Simulation summary

pyrite-type MgTe2
functional: r2SCAN+rVV10
calculated density: 5.31 g/cc
energy above the lowest-energy combination of other phases: -27 meV atom⁻¹
atomization energy per atom: 2.97 eV atom⁻¹

CaCdZn2Se4 (I-4)
functional: r2SCAN+rVV10
calculated density: 4.68 g/cc
energy above the lowest-energy combination of other phases: 122 meV atom⁻¹
atomization energy per atom: 3.27 eV atom⁻¹

LaPd3Se4 (Pm-3n, cubic)
functional: r2SCAN
calculated density: 7.25 g/cc
energy above the lowest-energy combination of other phases: -10 meV atom⁻¹
atomization energy per atom: 4.29 eV atom⁻¹
electronic DOS g(EF): 0.41 per eV per atom

ScNbNi2Pb2 (R3m, rhombohedral)
functional: r2SCAN
calculated density: 9.73 g/cc
energy above the lowest-energy combination of other phases: -13 meV atom⁻¹
atomization energy per atom: 4.55 eV atom⁻¹

NdZnSbO (P4/nmm)
functional: HSE06
calculated density: 6.91 g/cc
energy above the lowest-energy combination of other phases: -54 meV atom⁻¹

Tb3PdGe3 (C2/m, monoclinic)
functional: r2SCAN
calculated density: 8.85 g/cc
energy above the lowest-energy combination of other phases: 6 meV atom⁻¹
electronic DOS g(EF): 0.44 per eV per atom

MgRhP (P213, cubic)
functional: r2SCAN
calculated density: 5.11 g/cc
energy above the lowest-energy combination of other phases: 213 meV atom⁻¹
atomization energy per atom: 4.13 eV atom⁻¹
electronic DOS g(EF): 0.23 per eV per atom

NbIrGe (Pnma)
functional: r2SCAN
calculated density: 12.71 g/cc
energy above the lowest-energy combination of other phases: 138 meV atom⁻¹
atomization energy per atom: 6.40 eV atom⁻¹
electronic DOS g(EF): 0.20 per eV per atom

half-Heusler TiPtSn (F-43m, cubic)
functional: r2SCAN+rVV10
calculated density: 10.22 g/cc
energy above the lowest-energy combination of other phases: -245 meV atom⁻¹
atomization energy per atom: 5.73 eV atom⁻¹

YbFe6Ge6 (P6/mmm, hexagonal)
functional: r2SCAN
calculated density: 8.51 g/cc
energy above the lowest-energy combination of other phases: -16 meV atom⁻¹
atomization energy per atom: 4.30 eV atom⁻¹
electronic DOS g(EF): 0.26 per eV per atom

cubic perovskite SrGeO3
functional: r2SCAN
calculated density: 6.27 g/cc
energy above the lowest-energy combination of other phases: 77 meV atom⁻¹
atomization energy per atom: 5.25 eV atom⁻¹
expt.: SrGeO3 (triclinic, P-1): density = 4.47 g/cm³ (direct density measurement)

BiInTeO6 (P-31c)
functional: r2SCAN
calculated density: 7.32 g/cc
energy above the lowest-energy combination of other phases: 22 meV atom⁻¹
atomization energy per atom: 4.07 eV atom⁻¹

Bi4As3Se (Pm)
functional: r2SCAN+rVV10
calculated density: 8.55 g/cc
energy above the lowest-energy combination of other phases: 58 meV atom⁻¹
atomization energy per atom: 2.83 eV atom⁻¹
electronic DOS g(EF): 0.36 per eV per atom

Sr6ZrO8 (Fm-3m, cubic)
functional: r2SCAN
calculated density: 4.74 g/cc
energy above the lowest-energy combination of other phases: 19 meV atom⁻¹
atomization energy per atom: 5.76 eV atom⁻¹

Y2ScN3 (P-3m1, trigonal)
functional: r2SCAN
calculated density: 5.41 g/cc
energy above the lowest-energy combination of other phases: 51 meV atom⁻¹
atomization energy per atom: 6.42 eV atom⁻¹

Fe10GaB3 (Fm-3m, cubic)
functional: r2SCAN
calculated density: 7.29 g/cc
energy above the lowest-energy combination of other phases: 103 meV atom⁻¹
atomization energy per atom: 4.95 eV atom⁻¹
electronic DOS g(EF): 0.41 per eV per atom

AgRu2V3O12 (P-1, triclinic)
functional: r2SCAN+U
calculated density: 4.55 g/cc
energy above the lowest-energy combination of other phases: 83 meV atom⁻¹

Zr4Co2In4Sn (Cmmm, orthorhombic)
functional: r2SCAN
calculated density: 7.84 g/cc
energy above the lowest-energy combination of other phases: 36 meV atom⁻¹
atomization energy per atom: 4.48 eV atom⁻¹
electronic DOS g(EF): 0.43 per eV per atom

Sr3Nb2O8 (R-3, rhombohedral)
functional: r2SCAN+rVV10
calculated density: 4.79 g/cc
energy above the lowest-energy combination of other phases: 69 meV atom⁻¹
atomization energy per atom: 6.44 eV atom⁻¹

CaMgZnAs2 (P3m1)
functional: r2SCAN
calculated density: 4.23 g/cc
energy above the lowest-energy combination of other phases: -2 meV atom⁻¹
atomization energy per atom: 3.18 eV atom⁻¹

La3RuIn (P63/mmc, hexagonal)
functional: r2SCAN
calculated density: 6.98 g/cc
energy above the lowest-energy combination of other phases: -43 meV atom⁻¹
atomization energy per atom: 4.60 eV atom⁻¹
electronic DOS g(EF): 0.49 per eV per atom

CaCu4P2 (P42/mnm, tetragonal)
functional: r2SCAN
calculated density: 5.96 g/cc
energy above the lowest-energy combination of other phases: -24 meV atom⁻¹
atomization energy per atom: 4.00 eV atom⁻¹
electronic DOS g(EF): 0.17 per eV per atom

CuGa3As2Te2 (P-4m2, tetragonal)
functional: r2SCAN+rVV10
calculated density: 5.71 g/cc
energy above the lowest-energy combination of other phases: 16 meV atom⁻¹
atomization energy per atom: 3.41 eV atom⁻¹

MnNi4 (Cmmm, orthorhombic)
functional: r2SCAN
calculated density: 8.71 g/cc
energy above the lowest-energy combination of other phases: 2 meV atom⁻¹
atomization energy per atom: 4.53 eV atom⁻¹
electronic DOS g(EF): 0.56 per eV per atom